First-principles data

When a substitutional Al impurity at the Pb site (AlPb) in strontium calcium lead selenide Sr2CaPbSe4 (space group No. 10) (1/4 substitution) is calculated with PBEsol, the theoretical widest gap near the Fermi level is 1.497 eV and the theoretical gap between filled and empty levels is 0.000 eV.